Computed values

## CaGaP [Pnma], neutral point defect V$_\text{Ga}$
r2SCAN meta-GGA results
ΔM$_{tot}$ per vacancy: 0.00 Bohr magnetons

## Mg$_2$Rh$_3$In(11$\bar{2}$0) slab [P$\bar{3}$m1], sites: 2
the study of adsorption in the RPA (on RPBE's orbitals and structures) results
E$_{top}$ − E$_{other}$ for CO (RPA, most favorable other site): -0.19 eV